With DFT-LDA, we obtain for Pb₃HgSe₂Te₂ [R-3m, No. 166] (remark: doubtful: it includes the strain energy of another functional's geometry) a formation energy per atom of -0.36 eV atom⁻¹.